DFT results

| formula | symmetry | case | functional | result |
|---|---|---|---|---|
| Al₄Fe₈Tb(111) | I4/mmm | - | r2SCAN | surface energy σ 2.0 J/m2 |
| Sr2CdP2 | Cmc21 | - | r2SCAN+rVV10 | formation energy from the elements -1.1 eV atom⁻¹ |
| Fe₃Zr₂Ge(112̄0) | P6₃/mmc | slab: large | r2SCAN | r²SCAN ΔE_ads(O) -3.027 eV |
| LaZnAl | C2/m | (001) surface | RPBE | ΔE_ads of undissociated CO₂ at the RPBE level -1.53 eV |
| In2AsP | P-4m2 | - | r2SCAN+rVV10 | mass density 5.20 g/cm3; decomposition energy (negative if stable) 5 meV per atom; crystal binding energy relative to isolated atoms 3.33 eV atom⁻¹ |
| Pb5Zr2Ti3O15 | Pmm2 | neutral Pb vacancy, Pb-rich | r2SCAN | formation energy E_f 3.7 eV |
| antiperovskite Mn3ZnN | Pm-3m | - | r2SCAN | K0 132 GPa |
| PtO(110) | P4₂/mmc | - | r2SCAN | surface energy σ 1.4 J/m2 |
| ZrOSe | P2₁3 | face: (1 1 1), atoms: as cut | a search for surface states (r2SCAN) | calculated surface bandgap Eg 2.07 eV |
| Al₂Mn₃Ge | P4/mmm | - | r2SCAN, from the Fermi surface | mean plasma frequency 3.47 eV |
| CdRh₂La₂ | P4/mbm | - | r2SCAN | formation energy from the elements -0.7 eV atom⁻¹ |
| Nb5InC2 | Immm | (013) surface | r2SCAN | electron work function 3.8 eV |